Calculated properties

Crystal	Symmetry	Case	Method	Remark	Calculated band gap [eV]
SrGaAlSe4	P4/nbm	(101) surface, 7.2 Å film	HSE12	-	3.22
Pd3Sn	I4/mmm	(100) surface, 8.1 Å film	HSEsol	-	0.00
Ca3Pd2Au	Cmmm	(010) surface, 7.4 Å film	r²SCAN+SOC	-	0.00
K2Se5	C2/m	-	DFT-LDA	-	0.68
NpSe3	No. 11	nanosheet, 1L	HSE06+D3(BJ)	doubtful	0.92
VPt3Zn2	-	(110) surface slab, thickness ≈ 8 Å, indexed as {110} in the underlying tetragonal cell, Pd substituted for the outermost Pt	HSEsol	-	0.00
MgZn2Al2	No. 139	(100) face, 5.8 Å slab	HSEsol	-	0.00
AgCu2Al2	P4/mbm	(101) surface, 10.3 Å film	HSE06 hybrid DFT	-	0.00
Y2GeCl2	No. 166	nanosheet, 1L	HSE12s	-	0.49
Cu8Ge	No. 139	-	HSE06 hybrid DFT	-	0.00
La3RhSe2	No. 139	(001) face, 8.9 Å slab	DFT (PBEsol)	-	0.00
Ti2WCu4Al	P21/m	-	HISS	-	0.00
KRuPb2O6	P21/c	-	HSE06 hybrid DFT	-	0.00
HgGa4Sb4Te	No. 160	-	HSE06 hybrid DFT	-	0.46
In4Al4AsP5Sb2	P1	-	mTASK	-	1.39
CsClF6	No. 166	(11-20) face, 11.4 Å slab	HSE06 hybrid DFT	-	4.18